## orthorhombic ordered Hf0.5Zr0.5F4 in C222
DFT-LDA results
E_f: -4.10 eV atom⁻¹

## orthorhombic BaF6Te in Fdd2, -2% uniaxial strain along [010]
DFT (PBEsol) results
remark: doubtful
hole effective mass mh* harmonically averaged over directions: 5.049 m₀

## calcite-type gallium orthoborate in R-3c, -1% uniaxial strain along [1-100]
DFT-LDA results
remark: doubtful
hole effective mass mh* harmonically averaged over directions: 1.391 m₀

## cubic double perovskite MgO6Sr2Te
HSE06 hybrid DFT results
computed minimum direct band gap: 4.485 eV

## rhombohedral Na2NbO6Ta in R3, +1.5% biaxial strain in the (0001) plane, other dimensions held
DFT (PBE) results
energy difference ΔE with respect to the unstrained lattice: 5.335 meV/atom
average in-plane stress (tensile positive): 4.173 GPa

## rhombohedral As7GaIn6 in R3m
SCAN results
remark: doubtful: it includes the strain energy of another functional's geometry
E_f: -0.31 eV atom⁻¹

## antifluorite dimagnesium plumbide
MACE-MPA-0 (machine-learned potential) results
shear modulus (VRH average): 14.02 GPa
Young's modulus E in the Hill approximation: 36.80 GPa
elastic stiffness constant C11: 47.61 GPa
elastic stiffness constant C12: 25.11 GPa
elastic stiffness constant C44: 16.25 GPa
VRH Poisson's ratio: 0.312
experiment: shear modulus = 28.4 GPa (Voigt average from measured stiffnesses), Young's modulus = 68.2 GPa, C11 = 71.7 GPa, C12 = 22.1 GPa, C44 = 30.9 GPa, Poisson's ratio = 0.21

## MoSeTe, sheet, +2.4% uniaxial strain in its plane, at right angles to a shortest lattice vector
DFT (PBE) results
E_vac − E_CBM: 3.98 eV

## monoclinic Ag5Ba2LaTe6 in C2/m
DFT (PBEsol) results
d_avg (Te site to first-shell neighbours): 2.971 Å

## trigonal C2GeSi2Sn in P3m1
PET-OMAD-S (machine-learned potential) results
lowest ω_opt(Γ) (< 0 if imaginary): 78.93 1/cm

## cubic Ni4O8SiTi in F-43m, on the lattice of Ni4TiGeO8
mBJ results
computed band gap Eg: 3.39 eV

## trigonal ordered WSe1.25Te0.75 in P3m1, -3.6% biaxial strain in the (0001) plane
PET-OMAD-S+D3(BJ) (machine-learned potential) results
energy difference ΔE with respect to the unstrained lattice: 38.94 meV/atom
average in-plane stress (tensile positive): -8.832 GPa